First-principles data

## Cu3Ga4PdY2 in P-4m2
r2SCAN+rVV10 results
density of states within about 0.2 eV of the Fermi energy: 0.461 states/eV per atom

## CuF6La in R-3
PBEsol results
magnetic moment: 0.25 μB per atom

## NbNi2Ru2W in Imm2
TM results
remark: doubtful: it includes the strain energy of another functional's geometry
formation enthalpy: 0.01 eV atom⁻¹

## AgF2K in Pmma
PBEsol results
remark: without LO-TO splitting
maximum zone-center phonon frequency (no LO-TO splitting): 308 cm⁻¹

## TaWS3Se in P3m1
PBEsol results
density of states within about 0.4 eV of the Fermi energy: 0.345 states/eV per atom

## CuC2N3 (copper(I) dicyanamide) in Cmcm, strained +3.6% in shear between [001] and [100]
mTASK results
median optical transition energy: 6.514 eV

## N4TaZr4 in I4/m, +2% (001) biaxial strain
PBEsol results
density of states within about 0.2 eV of the Fermi energy: 0.359 states/eV per atom
E_strained − E_unstrained: 17.69 meV atom⁻¹
average in-plane stress (tensile positive): 10.78 GPa

## CsTe4TlY2 in P-6m2
HSE12 results
calculated minimum direct energy gap: 2.788 eV